[r2SCAN] X1-Lu2SiO5, Mn-for-Si substitution (Mn_Si), 1 in 4: total spin magnetic moment of the cell = 3 μB, largest local magnetic moment (spin contribution) = 2.384 μB